{"compound": "Ca5Ga intermetallic", "space_group": "P4/mmm, no. 123", "system": "(110) slab, 10.6 Å film", "method": "PBEsol", "E_surf [J/m²]": 0.6}
{"compound": "Hf2ZrSn2Se10", "space_group": "P-1", "system": "neutral Se vacancy (next to 1 Sn and 2 Zr), 30-atom cell", "method": "rVV10", "mean outward displacement of first-shell atoms from the defect site [Å]": 0.317, "max. displacement of host atoms [Å]": 0.355}
{"compound": "AlGa7Ge4O20", "space_group": "P2", "method": "PBEsol", "E_f [eV/atom]": -2.0}
{"compound": "γ-Ni2SiO4", "system": "Mg dopant on a Ni site (Mg(Ni)), 1 in 8", "method": "PBEsol+DMFT", "largest paramagnetic-state d-shell local moment at long times [μB]": 1.877, "largest unscreened (instantaneous) d-shell local moment [μB]": 1.909}
{"compound": "YMn6Ge6 (yttrium manganese germanide)", "space_group": "P6/mmm, no. 191", "system": "(10-11) slab, 3.9 Å film", "method": "PBEsol+SOC", "net magnetic moment μ [μB/atom]": 1.2}
{"compound": "Ti3SnC", "space_group": "P4/mbm", "system": "(100) surface, 11.8 Å film", "method": "OFR2", "N(E) within ~0.2 eV of E_F [states/eV per atom]": 1.011}
{"compound": "SrAu2SnS4 (strontium gold tin sulfide)", "space_group": "I222, no. 23", "method": "HSE03", "theoretical band gap E_g [eV]": 1.7}
{"compound": "Ga4BP4Sb", "space_group": "R3m, no. 160", "method": "MACE-MPA-0 (machine-learned potential)", "bulk modulus B [GPa]": 75}